Compound  Symmetry  Case  lab value  Method  Remark  Formation energy per atom [eV per atom]
Ag2NiSn  Pmmn  -  -  r2SCAN  doubtful: it includes the strain energy of another functional's geometry  0.10
SnCd2MgO4  Amm2  -  -  MACE-MPA-0+D3(BJ) (machine-learned potential)  doubtful: it relaxed to a cell whose proportions differ from the given one's by over 8%  -1.53
InSc4N5  R-3m  -  -  PBE  doubtful: it includes the strain energy of another functional's geometry  -1.49
Zr2CO  P63/mmc  -  -  r2SCAN  -  -1.98
Nb2VCN2  I4mm  -  -  PBEsol  -  -0.97
disodium peroxide (NaO)  P-62m  -  formation enthalpy -510.9 kJ/mol for Na2O2 (298 K)  MACE-MPA-0+D3(BJ) (machine-learned potential)  -  -1.31
Mo2Nb2S3Se5  P3m1  -  -  LDA  doubtful: it includes the strain energy of another functional's geometry  -0.92
WSiC2  P-4m2  -  -  PBE  -  0.44
LuScO3  R32  -  -  PBE  -  -3.49
Y2La2Si3  P-6m2  -  -  PET-OMAD-S (machine-learned potential)  -  -0.38
CuHgC2O6  R-3  -  -  MACE-MPA-0 (machine-learned potential)  -  -1.12
KLaHf2O6  Pmm2  -  -  LDA  -  -3.70
WHf3O8  P1  -  -  r²SCAN+rVV10  doubtful: it includes the strain energy of another functional's geometry  -3.36
GaIn2PAs2  I-4m2  -  -  PET-MAD-S 1.6 (machine-learned potential)  -  -0.39
BaLaBi2Sb2  Cm  -  -  PET-OMAD-S (machine-learned potential)  -  -0.62
PdHg3Mn4  Im-3m  -  -  r2SCAN  doubtful: it includes the strain energy of another functional's geometry  0.01
PtCoRu2Si8  P2/m  -  -  PBE  doubtful: it includes the strain energy of another functional's geometry  -0.35
ZnHgSe2  P3m1  -  -  PBEsol  -  -0.40
GaNi2  Cmmm  -  -  MACE-MPA-0 (machine-learned potential)  -  -0.14
Sn4C3Ge  P3m1  -  -  rev-vdW-DF2  -  0.75
Hg6SSe2Te3  P3m1  -  -  r2SCAN  -  -0.19
HfSiC2  Cm  -  -  PBEsol  -  -0.06
Pt4GeSi3  R3m  -  -  MACE-MPA-0 (machine-learned potential)  -  -0.46
Cu2Ga2S3Se  C2  -  -  vdW-DF-C09  -  -0.65
TiSnHf2O8  I-42m  -  -  r2SCAN  -  -3.17
rocksalt zirconium mononitride  Fm-3m  -  formation enthalpy -365.5 kJ/mol (298 K)  PBEsol  -  -1.97
SnWO5  Pmm2  -  -  r2SCAN  doubtful: it includes the strain energy of another functional's geometry  -1.90
In2PSb  P-4m2  -  -  PBEsol  -  -0.09
lithium aluminum chloride (LiAlCl4)  -  nanosheet  -  r²SCAN+rVV10  doubtful: it includes the strain energy of another functional's geometry  -1.87
TaZrCSi  R3m  -  -  r²SCAN+rVV10  doubtful: it includes the strain energy of another functional's geometry  -0.60
BiSbSe2Te  R3m  -  -  PBE+D3(BJ)  -  -0.25
Be5CdS3Te3  P3m1  -  -  PET-OMAD-S (machine-learned potential)  -  -0.54